With LAK on r²SCAN+rVV10 geometries, we obtain for 2H-MoS2 (P63/mmc) with I on 6.25% of the S sites (2.3×10²¹ cm⁻³) (bulk layered crystal, periodic array of neutral dopants, at the undoped r2SCAN+rVV10 lattice, no spin-orbit coupling) (remark: not checked against measurements) an undoped-host energy of the K conduction-band valley measured from the conduction band minimum of 0.039 eV and a change on doping in the energy of the conduction valley at K relative to the band edge of 0.233 eV.